When the gas-phase dissociative ionization e⁻ + IrOBr → IrO + Br⁺ + 2 e⁻ is calculated with B2GP-PLYP-D3(BJ)//ωB97X-D3(BJ) (remark: not checked against measurements; a ground state's spin is unsure), the thermochemical threshold energy at 0 K is 15.37 eV.
We ran scalar-relativistic ωB97M-V on the Se–Nb pair (neutral atoms, isolated) (lowest state found, head-on (180° c.m. scattering), c.m. energies) (remark: not checked against measurements) and found that its distance of closest approach (at 1 eV) is 1.775 Å, its distance of closest approach (at 3 eV) is 1.718 Å, its distance of closest approach (at 10 eV) is 1.588 Å, its distance of closest approach (at 30 eV) is 1.393 Å, its distance of closest approach (at 100 eV) is 1.124 Å and its distance of closest approach (at 300 eV) is 0.867 Å.
When P42/nmc-phase Hf$_{0.5}$Zr$_{0.5}$O$_{2}$ with 6.25% La cation substitution, charge-compensated by vacancies on 1.56% of O sites, plus uncompensated vacancies on another 1.56% of O sites (stress-free, Hf$_{15}$Zr$_{15}$La$_{2}$O$_{62}$ SQS supercell, one configuration) is calculated with r2SCAN+rVV10 (remark: the tetragonal cell is distorted, and is tetragonal only on average), the mean Bader charge of La is 2.15 e, the mean Bader charge of Hf is 2.72 e, the mean Bader charge of Zr is 2.62 e and the mean Bader charge of O is -1.36 e.
When the reaction Sb(CF$_{3}$)Cl$_{2}$(g) + e⁻ → SbCl$_{2}$(g) + CF$_{3}$⁺(g) + 2e⁻ is calculated with ωB97M-V//ωB97X-D3(BJ) (remark: not checked against measurements), the thermochemical threshold energy at 0 K is 11.22 eV.
We ran PBEsol on r2SCAN geometries on Al$_{Ir}$ in cubic iridium in Fm$\bar{3}$m (remark: not checked against measurements) and found that its solution energy (against bulk Al) is -1.55 eV.
We ran r2SCAN with HSE06 band edges on O$_{i}$ in beta-silicon nitride in P6$_{3}$/m (remark: a lower state may be missing; a charge may not be stable; the carriers may be the host's own) and found that its highest stable charge is 1 e.
We ran rev-vdW-DF2 on aluminum replacing one host atom in the outermost plane of the rhodium (100) surface (remark: this method missed its lab check on pure metals) and found that its substitution energy (Al taken from solid Al, Rh returned to solid Rh) is -2.01 eV and its segregation energy (from the like site 3.7 Å deep, negative if this site is favored) is -0.36 eV.
When Mg substituting for Ga at an intrinsic stacking fault (ISF) on (111) in cubic gallium phosphide in F$\bar{4}$3m (charge state -1, relative to its bulk site on the lower-energy side of the polar fault) is calculated with r2SCAN (VASP) (remark: not checked against measurements; uncertain by about 0.005 eV from the potential step across the fault), the site energy (0.4 Å from the fault's middle towards the cation face, in hexagonal stacking) is -0.051 eV, the site energy (2.8 Å from the fault's middle towards the anion face, in hexagonal stacking) is -0.025 eV, the site energy (3.6 Å from the fault's middle towards the cation face, in cubic stacking) is -0.022 eV, the site energy (5.9 Å from the fault's middle towards the anion face, in cubic stacking) is 0.005 eV and the site energy (9.9 Å from the fault's middle towards the cation face, in cubic stacking) is -0.001 eV.
We ran r2SCAN on an In atom (with a share of the trapped electrons; neighbours O at 2.10, 2.11, 2.13 and 2.25 Å; nearest metal Zn at 2.63 Å; 2.04 Å from the defect) at an O vacancy holding one H (charge -1; as H on metal; the missing O was bonded to 1 In and 3 Zn; nearest metals Zn at 1.6 Å, Zn at 1.8 Å, In at 2.0 Å, Zn at 2.1 Å and Zn at 3.5 Å) in amorphous mixed oxide of indium, gallium and zinc in the atomic proportions 1:1:4 (remark: not checked against measurements; a learned potential made the glass; it may ionize in a larger cell; metals trap two of the electrons, and in HSE06 such forms are almost never as stable as charge +1; without the cell's charged background, about 0.2 eV higher per unit of positive charge; with the core hole its sign may differ) and found that its initial-state In 1s binding-energy shift (relative to its element's mean in the defect-free film) is -0.19 eV and its initial-state In 1s binding-energy shift (relative to the same atom without the defect) is 0.23 eV.
When an O atom (of a hydroxyl; neighbours In at 2.18 Å (which has 6 O), In at 2.18 Å (5 O), In at 2.57 Å (6 O); H at 0.970 Å; 0.97 Å from the defect) at interstitial H (charge +1; as a hydroxyl; nearest metals In at 2.6 Å, In at 2.6 Å, In at 2.8 Å, In at 2.8 Å and In at 3.5 Å) in amorphous In2O3 is calculated with LAK on r2SCAN geometries (remark: such values missed their lab check; a learned potential made the glass), the quadrupole coupling C_Q of ¹⁷O is -6.25 MHz and the field-gradient asymmetry η is 0.65.
We ran ωB97M-V//ωB97X-D3(BJ) on the gas-phase dissociation OsO2Cl2⁺ → OsOCl2 + O⁺ (remark: not checked against measurements) and found that its dissociation energy at 0 K is 8.37 eV.
When the reaction OH(surface) + 1/2 Cl2(g) → Cl(surface) + 1/2 O2(g) + 1/2 H2(g) on rearranged hydroxyl-terminated (OH) hexagonal La$_{2}$O$_{3}$(0001) slab in which Cl atoms replace 0.8 OH groups per nm² (1.20 nm² supercell) is calculated with HSE06//r2SCAN+rVV10 (remark: not checked against measurements), the mean reaction energy (from zero up to this coverage) is 0.25 eV.